Computed values

H/Si(001)-(2×1), H-covered everywhere but the reaction site, reaction PH2* + H* → PH* + H2(g) (elimination from an adsorbed fragment; the group's H leaves with the other site's H, and its P atom bonds to that site) at the two atoms of one dimer (Si-PH2 and Si-H), lateral cell area of 2.36 nm²; r2SCAN+rVV10; length of the newly formed P-Si bond in the product 2.29 angstrom